Task: estimate the GGA-PBEsol result for wurtzite Al0.67Sc0.33N with B on 8.33% of the cation sites ((0001) film at -1% biaxial strain, one quasi-random Al28Sc16B4N48 cell) (remark: not checked against measurements).
Answer: low-frequency dielectric constant for E ⊥ c, clamped cell 10.66 and static dielectric tensor component ε_33 at fixed strain 17.19

Q: What does rev-vdW-DF2 give for N in place of one Ni atom 0.7 Å below the Si-terminated NiSi2(111) surface (N relaxes off the site)?
A: The Δz of N from the topmost clean-surface atoms (positive outward) is 0.74 angstrom, the Δr(N) relative to the lattice site is 1.46 angstrom, the r(N–nearest Si) is 1.83 angstrom, the atoms-in-molecules (AIM) charge of nitrogen is -2.07 e and the max. host atom displacement is 0.54 angstrom.

Task: estimate the r²SCAN+rVV10 result for H/Cu(100) with 1.0 H atoms nm⁻² adsorbed on the originally clean surface (A = 1.01 nm² per surface cell).
Answer: mean net atomic charge (Bader) of added H with 4 Cu neighbours -0.30 e and d_H-Cu (avg.), added H bound to 4 Cu 1.861 angstrom

Q: What does r²SCAN give for AlAs (F-43m) (under [100] uniaxial tensile stress)?
A: The transverse strain ε_[010] under an applied tensile strain of 30% is -4.9 %, the transverse strain ε_[010] under an applied tensile strain of 32.5% is -5.2 %, the transverse strain ε_[010] under an applied tensile strain of 35% is -5.8 % and the transverse strain ε_[010] under an applied tensile strain of 37.5% is -6.6 %.

Q: What does ωB97M-V/SMD//B3LYP-D4 give for the first transition state in the aqueous cleavage of the In-O bond of In(OH)2(H2O)-OZn(OH)(H2O)2 (a cluster model of an oxide of In, Ga, Zn or Sn, such as IGZO or ITO) by HF2⁻ (3 further explicit waters, etchant at 1 mol/L, a path on which the metal first binds the new group; at this point: In-F forms)?
A: The Wiberg bond order between the central In and the leaving O is 0.45, the intrinsic atomic orbital (IAO) charge on the In center is 1.56 e, the IAO charge q(O) of the leaving atom is -1.01 e and the In-F WBO (bond being formed) is 0.06.

Q: What does GGA-PBEsol give for a rutile cell of 8 TiO₂ formula units with 2 Ti replaced with Al and 1 O atom removed (lowest arrangement found, (101) film strained 50% of the way to the lattice of MoO2, space group P1, the ideal rutile cell's axes, single domain at 0 K and fixed strain) (remark: the same calculation in r2SCAN+rVV10 missed its lab check; the cell is polar, so this may be a frozen ferroelectric's response; undoped rutile TiO2 comes out much too soft)?
A: The lowest principal value of the static dielectric constant κ is 22.2, the intermediate principal static dielectric constant is 33.4 and the largest principal static dielectric constant is 93.5.

Task: estimate the transition-state theory on rev-vdW-DF2//r²SCAN+rVV10 result for the etch step (*Si)2(*SiH)SiH + H2O(g) → (*Si)(*SiH)SiH(OH) + *SiH (H2O breaking the Si-Si back bond) on Si(100)-(2×1), with one H on each dimer atom (1.18 nm² cell) (remark: r2SCAN+rVV10 missed its lab check on barriers).
Answer: base-10 logarithm of the forward rate per unoccupied site in s⁻¹, from the gas at 1 Torr, 25 °C -18.9, base-10 logarithm of the forward rate per unoccupied site in s⁻¹, from the gas at 1 Torr, 250 °C -9.8, base-10 logarithm of the forward rate per unoccupied site in s⁻¹, from the gas at 1 Torr, 600 °C -4.8, log10 k (k in s⁻¹) at 25 °C, starting from the adsorbed state -12.7 and log10 k (k in s⁻¹) at 250 °C, starting from the adsorbed state -2.6

Q: What does DD-PBE0 give for self-trapped holes (a peroxide at charge +2) in amorphous In-Ga-Zn oxide (In:Ga:Zn = 5:1:3) (Fermi level at the conduction band minimum, against the perfect film) (remark: a learned potential made the glass; not checked against measurements, and a related check on crystals missed)?
A: The standard deviation over sites at the top of the valence band of the formation energy (charge +2) is 0.26 eV.

Q: What does rev-vdW-DF2 give for an overlayer of SiCl on Si-terminated C54-phase TiSi₂(111) (lateral cell area: 1.36 nm²) (remark: the surface itself rearranges)?
A: The work function for an areal density of 2.9 adsorbates per nm² is 5.34 eV, the mean Bader partial charge summed over each adsorbate, at 2.9 adsorbates per square nanometer is -0.25 e, the work function for an areal density of 4.4 adsorbates per nm² is 5.41 eV, the mean Bader partial charge summed over each adsorbate, at 4.4 adsorbates per square nanometer is -0.25 e, the work function for an areal density of 8.8 adsorbates per nm² is 5.62 eV and the mean Bader partial charge summed over each adsorbate, at 8.8 adsorbates per square nanometer is -0.16 e.

Q: What does rev-vdW-DF2 give for subsurface H interstitial at the Si-terminated CoSi₂(111) surface (H coverage 10.1 atoms/nm² (5 per cell), most weakly bound atom at its most stable subsurface site within 2.58 Å of the surface, the rest staying adsorbed)?
A: The H vibrational frequency (lowest of three modes, frozen lattice) is 566 cm-1, the middle of the three vibrational frequencies of H (host atoms fixed) is 634 cm-1 and the highest of the three vibrational frequencies of H (host atoms fixed) is 2037 cm-1.

Q: What does DFT-LDA give for a B1-SrO/B1-BaO (001) superlattice (3 and 1 cation planes in turn, stress-free, space group P4/mmm, pseudocubic axes a ≤ b, single domain at 0 K and fixed strain) (remark: not checked against measurements)?
A: The out-of-plane dielectric constant between fields of ±1 MV/cm is 72.8, the induced dipole moment per unit volume perpendicular to the layers at 1 MV/cm is 6.36 μC/cm2 and the energy stored per unit volume at 1 MV/cm along the layer normal is 1.94 J/cm³.

Task: estimate the harmonic transition-state theory on RPBE//rev-vdW-DF2 result for the reaction Ti(NH)Br2* → TiBr2* + NH* on N/Ti-terminated TiN(100) (remark: the saddle has no imaginary mode on a rigid slab; the barrier may be too low, as DFT didn't follow the whole path).
Answer: log10 k_fwd (s⁻¹) at 200 °C -16.3, log10 k_fwd (s⁻¹) at 300 °C -11.3, log10 k_fwd (s⁻¹) at 400 °C -7.7 and common logarithm of the rate constant of the back reaction in s⁻¹ per site, at 300 °C and unit coverages 4.3

Task: estimate the ωB97M-V/SMD//B3LYP-D4 result for the H₂PO₄⁻-induced splitting of the Si–N bond of the water-solvated silicon nitride cluster Si(NH₂)₃-NHSiH₃ (1 M etchant, 3 more waters treated explicitly, associative channel) (remark: this method missed its lab check).
Answer: relative electronic energy of the pre-reactive complex (separated reactants set to zero) -53.4 kJ mol⁻¹, electronic energy of the first transition state (Si-O bond formation) relative to the separated reactants -44.1 kJ mol⁻¹, electronic energy of INT1 (adduct) relative to the isolated reactants -98.7 kJ mol⁻¹, electronic energy of TS2 (H transfer) relative to the separated reactants -66.9 kJ mol⁻¹, electronic energy ΔE of intermediate 2 (adduct) referenced to the free reactants -91.8 kJ mol⁻¹ and electronic energy of the third saddle point (Si-N breaking) relative to the separated-reactant limit -63.3 kJ mol⁻¹

Task: estimate the HSE result for a complex of H in an interstitial position and a P atom occupying a Si lattice site in β-Si₃N₄ (P6₃/m) (ground-state configuration in each charge state) (remark: the pair may not be bound; not checked against measurements).
Answer: ε(+2/0) − E_VBM at ΔV/V = -1.5% (hydrostatic) 2.335 eV, ε(+2/0) − E_VBM at ΔV/V = +1.5% (hydrostatic) 2.265 eV, ε(+2/0) − E_VBM at -2% biaxial (001) strain 2.453 eV, ε(+2/0) − E_VBM at +2% biaxial (001) strain 2.126 eV, thermodynamic transition level (+2/0) relative to the valence band maximum, uniaxial stress along [100] giving -1% strain, energetically preferred orientation 2.313 eV and thermodynamic transition level (+2/0) relative to the valence band maximum, uniaxial stress along [100] giving +1% strain, energetically preferred orientation 2.277 eV

Task: estimate the scalar-relativistic CCSD(T) result for an isolated pair of neutral N and Co atoms (lowest electronic state found, head-on collision, by centre-of-mass energy) (remark: not checked against measurements).
Answer: r_min(E = 1000 eV) 0.3599 angstrom and r_min(E = 3000 eV) 0.2235 angstrom

Task: estimate the scalar-relativistic Hartree-Fock result for an isolated pair of neutral P and Ti atoms (lowest electronic state found, relative to the separate atoms) (remark: not checked against measurements).
Answer: pair potential V(r) at r = 0.15 Å 11378.2 eV, pair potential V(r) at r = 0.2 Å 6519.9 eV, pair potential V(r) at r = 0.25 Å 4155.2 eV, pair potential V(r) at r = 0.3 Å 2830.6 eV, pair potential V(r) at r = 0.35 Å 1932.1 eV and pair potential V(r) at r = 0.4 Å 1358.4 eV

Task: estimate the DD-r²SCAN result for N on Ga's site in wurtzite GaN (P63mc) (net spin 0 μB at charge 0 and 1 μB at charge -1, in a metastable form at charge 0) (remark: such values missed their lab check).
Answer: emission FWHM at 0 K for electron capture in charge state 0 0.37 eV and luminescence band width at 0 K for capture of a hole by the defect with charge -1 0.45 eV

Task: estimate the r²SCAN+rVV10 result for the band of the bend of OH bonded to Hf and Si (one mode per cell) at the reacting site after the step Hf-O-H* + HfCl4 → Hf-O-HfCl3* + HCl (earlier: HfCl4 binds at O-H and loses Cl as HCl, then H2O replaces the grafted group's Cl with OH, releasing HCl (three times)) on Q³ α-cristobalite SiO₂(101) surface (4.9 SiOH nm⁻²) (A_cell = 1.6 nm²) (remark: not checked against measurements; the product may have lower forms).
Answer: per-cell infrared absorption intensity for light polarized normal to the surface 130 km/mol

Task: estimate the LAK on r²SCAN geometries result for an O atom (neighbours Ga at 1.86 Å (which has 4 O), Zn at 1.96 Å (4 O), In at 2.15 Å (3 O); 4.35 Å from the defect) at an O vacancy holding one H (charge 0; as H on metal; the missing O was bonded to 1 In, 1 Ga and 2 Zn; nearest metals Ga at 1.8 Å, Zn at 2.3 Å, In at 2.5 Å, Zn at 2.5 Å and Ga at 3.4 Å) in a-InGaZnO (In:Ga:Zn = 1:1:2) (remark: a learned potential made the glass; this form is never the stable one in HSE06).
Answer: spin-up minus spin-down s-electron count in the atomic PAW sphere 0.005 electrons and atomic p spin population (PAW sphere) 0.062 electrons

Q: What does r²SCAN-D4//ωB97X-D3(BJ) give for the gas-phase dissociative ionization e⁻ + Ru(CO)2(PMe3) → Ru(CO)(PMe3) + CO⁺ + 2 e⁻ (remark: not checked against measurements; a ground state's spin is unsure)?
A: The thermochemical threshold at 0 K is 15.94 eV.

Q: What does HSE give for an oxygen–gallium divacancy in InGaZnO₄ (P2/m) (Ga and Zn ordered in rows, charge 0, spin 1/2, on the O site with 2 Ga and 2 Zn at a mean 1.99 Å, about C1 symmetry, nucleus: Zn with 4 O at 1.91 to 2.00 Å, 2.34 Å from the atom with the most spin) (remark: the isotropic part lacks core polarization)?
A: The a_iso(⁶⁷Zn) is -24.0 MHz and the axial component (A∥ − A_iso)/2 of the ⁶⁷Zn hyperfine tensor is 2.89 MHz.

Task: estimate the r²SCAN+rVV10//rev-vdW-DF2 result for the surface reaction BN(ads) → B(ads) + N(ads) on Al-terminated Al₃Ti(110) (remark: not checked against measurements; the surface itself rearranges).
Answer: energy of reaction with all species adsorbed separately 0.86 eV

Q: What does optB88-vdW//r²SCAN+rVV10 give for the reaction [C4H9O3P]H* + MoO2Cl2 → [C4H9O3P]MoO2Cl* + HCl at a full inhibitor layer of butylphosphonic acid (bound by BuPO3H2 + OH* → PC4H10O3* + H2O; 3.4 per nm²), less one molecule per cell, on OH-terminated a-MoO₃ (4.1 OH/nm²) as a model for molybdenum native oxide (slab cell with a surface area of 1.46 nm²) (remark: not checked against measurements; a structure isn't fully relaxed; from a constrained structure, not a true saddle; one patch of a glass that a learned potential made; the reference layer relaxed to a lower form)?
A: The TS energy relative to separated reactants is -0.02 eV and the ΔE‡ (from the adsorbed state) is 0.78 eV.

Task: estimate the ωB97M-V//ωB97X-D3(BJ) result for gaseous AlMe2(NCMe) (name: (acetonitrile)dimethylaluminium) (remark: not checked against measurements).
Answer: AIE 4.97 eV